Computed values

At the rev-vdW-DF2//r²SCAN+rVV10 level, the reaction [C4H9O3P]H* + Mo(NtBu)2(NMe2)2 → [C4H9O3P]Mo(NtBu)2(NMe2)* + HNMe2 (Mo(NtBu)2(NMe2)2 = bis(tert-butylimido)bis(dimethylamido)molybdenum) at a full inhibitor layer of butylphosphonic acid (bound by BuPO3H2 + OH* → PC4H10O3* + H2O; 3.4 per nm²), less one molecule per cell, on amorphous SiO2 surface with an OH density of 4.1 nm⁻² (surface cell area 1.45 nm²) (remark: not checked against measurements; a lower path may exist; one patch of a glass that a learned potential made; the slab has a lower form; the top may be a constrained point on the way into the layer) shows a TS energy relative to separated reactants of -0.52 eV.